Simulation summary

| Crystal | Space group | Functional | Remark | Energy of formation [eV per atom] |
|---|---|---|---|---|
| rhombohedral Ta4Cr | R-3m, rhombohedral | MACE-MPA-0 (machine-learned potential) | - | 0.05 |
| rhombohedral CdZn3GeO6 | R3m, rhombohedral | HSE06 | - | -1.26 |
| monoclinic Sn4Se3S | Cm, monoclinic | optB88-vdW | doubtful: it includes the strain energy of another functional's geometry | -0.35 |
| IrAuSn4 | P4/mmm | LDA | - | -0.15 |
| hexagonal Zr4C2SSe | P-6m2, hexagonal | HSE06 | - | -1.48 |
| orthorhombic Ru2IrAg | Pmmm, orthorhombic | PBEsol | - | 0.37 |
| monoclinic MgAl2HfN4 | P2/m, monoclinic | r²SCAN | - | -1.47 |
| HfNbC | Pmn21 | r²SCAN+SOC | - | -0.67 |